Simulation summary

La2MgPd3Sb4 (space group P-4m2) / DFT-r2SCAN / calculated band gap 0.00 eV
Na3TiF8 (space group Cmcm) / DFT-HSE06 / calculated band gap 4.38 eV
Mg3Cr4(PO4)6 (space group P-1) / DFT-HSE06 / calculated band gap 4.36 eV
C13H9BrN4 (space group Cc) / DFT-HSE06 / calculated band gap 3.75 eV
V3S2 (space group I4/mmm) / DFT-HSE06 / calculated band gap 0.00 eV
Ce3PuO8 (space group Cmmm) / DFT-HSE06 / calculated band gap 2.64 eV
Pt9Zn2Sn (space group P4/mmm) / DFT-HSE06 / calculated band gap 0.00 eV
Rb4Np3S10 (space group I4/mmm) / r2SCAN+rVV10 / calculated band gap 0.00 eV
CaInAs (space group P4/nmm) / r2SCAN+rVV10 / calculated band gap 0.00 eV
Ba2Mg4Ga3Al (space group P-4m2) / DFT-r2SCAN / calculated band gap 0.00 eV
WMoTe2Se2 (space group P-3m1) / DFT-HSE06 / calculated band gap 1.03 eV
CaPdN (space group P42/mmc) / DFT-HSE06 / calculated band gap 0.00 eV
BaPtBr4 (space group I-4m2) / DFT-HSE06 / calculated band gap 2.80 eV
LaSnF7 (space group P21) / DFT-HSE06 / calculated band gap 7.77 eV
Cu3MnGa2Se6 (space group Fdd2) / DFT-HSE06 / calculated band gap 0.00 eV
Sr3ZnAs3 (space group Cmce) / r2SCAN+rVV10 / calculated band gap 0.00 eV